r2SCAN predicts that Rh impurity at the Σ9 (114)[1-10] symmetric tilt grain boundary in body-centered cubic Mo (one segregated atom for every 0.84 nm² of boundary) (remark: not checked against measurements) has a surface segregation energy from a substitutional site in bulk Mo, solute at its most stable site on either fracture surface (negative if bound) of -1.50 eV.
r2SCAN gives Co at the coincidence interface of Mo(110) with Ti(0001) (one solute atom per 1.05 nm², matched at 15:14 surface cells, rotated by 0.4°, Ti strained by 1.4% and -0.6%) (remark: not checked against measurements; an idealized interface, with no sites tried inside the Ti; the partner has distorted; the host has moments that may be an artifact) a ΔE_seg at the Ti fracture surface, referenced to the substitutional solute in bulk Mo (< 0 favors segregation) of -0.48 eV.